Calculated properties

S$_{2}$TeZr in Pm by HSE06+D3(BJ) (remark: doubtful: it includes the strain energy of another functional's geometry) => enthalpy of mixing ΔH$_{mix}$ from the P21/m end members ZrS$_{3}$ and ZrTe$_{3}$ 93.08 meV/atom
STe$_{5}$Zr$_{2}$ in Pm by rMS-RPBEl (remark: doubtful: it includes the strain energy of another functional's geometry) => enthalpy of mixing ΔH$_{mix}$ from the P21/m end members ZrS$_{3}$ and ZrTe$_{3}$ 22.10 meV/atom